Simulation summary

[r2SCAN] non-crystalline Ga-Zn oxide of metal composition Ga:Zn = 5:1, O atom (bonded to 2 Ga and 1 Zn; 2.88 Å from the defect) at an O vacancy with one H 2.2 Å away (charge -1; as H on metal; the missing O was bonded to 2 Ga and 1 Zn; the metals nearest to the vacant site are Ga at 1.6 Å, Ga at 1.7 Å, Zn at 2.4 Å, Ga at 3.0 Å and Ga at 3.1 Å) (remark: not checked against measurements; a learned potential made the glass; metals trap two of the electrons; without the cell's charged background, about 0.2 eV higher per unit of positive charge; with the core hole its sign may differ): initial-state O 1s binding-energy shift (relative to its element's mean in the defect-free film) = -0.01 eV, initial-state O 1s binding-energy shift (relative to the same atom without the defect) = 0.13 eV
[DD-RSH-CAM] tetragonal HfO2, Er_Hf defect (remark: this method missed its lab check): highest stable charge = 1 e, lowest stable charge = -1 e